Computed values

potassium dithioferrate (KFeS2) (C2/c), at 300 K; DFT-r2SCAN; frequency below which heat is carried in 100 nm grains (50%): 92 cm-1; frequency below which heat is carried in 100 nm grains (90%): 227 cm-1
orthorhombic dysprosium chromite, at 300 K; r2SCAN+U; frequency below which heat is carried in 100 nm grains (50%): 79 cm-1; frequency below which heat is carried in 100 nm grains (90%): 297 cm-1
CrAlLa2O6 (C2/m), at 300 K; r2SCAN+U; frequency below which heat is carried in 100 nm grains (50%): 108 cm-1; frequency below which heat is carried in 100 nm grains (90%): 401 cm-1
Al2Cu2Se3S (C2), at 300 K; DFT-r2SCAN; frequency below which heat is carried in 100 nm grains (50%): 46 cm-1; frequency below which heat is carried in 100 nm grains (90%): 113 cm-1
MnCaBaTe3 (Pnma), at 300 K; r2SCAN+rVV10; frequency below which heat is carried in 100 nm grains (50%): 37 cm-1; frequency below which heat is carried in 100 nm grains (90%): 85 cm-1
iron indium selenide (FeIn2Se4) (I-42m), at 300 K; r2SCAN+rVV10; frequency below which heat is carried in 100 nm grains (50%): 42 cm-1; frequency below which heat is carried in 100 nm grains (90%): 72 cm-1
IrRhLaO6 (P-31c), at 600 K; DFT-r2SCAN; frequency below which heat is carried in 100 nm grains (50%): 70 cm-1; frequency below which heat is carried in 100 nm grains (90%): 218 cm-1
CuDyS2 (Pnma), at 300 K; DFT-r2SCAN; frequency below which heat is carried in 100 nm grains (50%): 44 cm-1; frequency below which heat is carried in 100 nm grains (90%): 124 cm-1
MnCa5O6 (C2/m), at 300 K; r2SCAN+U; frequency below which heat is carried in 100 nm grains (50%): 185 cm-1; frequency below which heat is carried in 100 nm grains (90%): 344 cm-1
SnCuLa3Se7 (P63), at 600 K; r2SCAN+rVV10; frequency below which heat is carried in 100 nm grains (50%): 33 cm-1; frequency below which heat is carried in 100 nm grains (90%): 86 cm-1
Ta2Pd3S8 (Pbam), at 600 K; DFT-r2SCAN; frequency below which heat is carried in 100 nm grains (50%): 65 cm-1; frequency below which heat is carried in 100 nm grains (90%): 131 cm-1
LiGaW2O8 (P2/c), at 300 K; DFT-r2SCAN; frequency below which heat is carried in 100 nm grains (50%): 71 cm-1; frequency below which heat is carried in 100 nm grains (90%): 278 cm-1
CuYBaS3 (Cmcm), at 600 K; DFT-r2SCAN; frequency below which heat is carried in 100 nm grains (50%): 66 cm-1; frequency below which heat is carried in 100 nm grains (90%): 155 cm-1
ordered Mg0.75Cd0.25O (Pmn21), at 600 K; DFT-r2SCAN; frequency below which heat is carried in 100 nm grains (50%): 144 cm-1; frequency below which heat is carried in 100 nm grains (90%): 316 cm-1
LaMg3Sb3 (R-3), at 300 K; r2SCAN+rVV10; frequency below which heat is carried in 100 nm grains (50%): 44 cm-1; frequency below which heat is carried in 100 nm grains (90%): 101 cm-1
AgBa2F8 (Immm), at 300 K; DFT-r2SCAN; frequency below which heat is carried in 100 nm grains (50%): 56 cm-1; frequency below which heat is carried in 100 nm grains (90%): 209 cm-1
EuLa2S4 (I-42d), at 300 K; DFT-r2SCAN; frequency below which heat is carried in 100 nm grains (50%): 47 cm-1; frequency below which heat is carried in 100 nm grains (90%): 108 cm-1
WTeO6 (R-3), at 300 K; DFT-r2SCAN; frequency below which heat is carried in 100 nm grains (50%): 108 cm-1; frequency below which heat is carried in 100 nm grains (90%): 208 cm-1
NbVO4 (C2/m), at 600 K; r2SCAN+U; frequency below which heat is carried in 100 nm grains (50%): 107 cm-1; frequency below which heat is carried in 100 nm grains (90%): 355 cm-1
Ba2TeSe (R-3m), at 300 K; r2SCAN+rVV10; frequency below which heat is carried in 100 nm grains (50%): 57 cm-1; frequency below which heat is carried in 100 nm grains (90%): 93 cm-1
HgNa4As2 (R-3m), at 300 K; r2SCAN+rVV10; frequency below which heat is carried in 100 nm grains (50%): 38 cm-1; frequency below which heat is carried in 100 nm grains (90%): 114 cm-1
pyrite-type zinc diselenide (Pa-3), at 300 K; DFT-r2SCAN; frequency below which heat is carried in 100 nm grains (50%): 51 cm-1; frequency below which heat is carried in 100 nm grains (90%): 128 cm-1
TaInBa4O8 (Cmmm), at 300 K; DFT-r2SCAN; frequency below which heat is carried in 100 nm grains (50%): 63 cm-1; frequency below which heat is carried in 100 nm grains (90%): 317 cm-1
strontium metatantalate (SrTa2O6) (C2/m), at 300 K; DFT-r2SCAN; frequency below which heat is carried in 100 nm grains (50%): 80 cm-1; frequency below which heat is carried in 100 nm grains (90%): 355 cm-1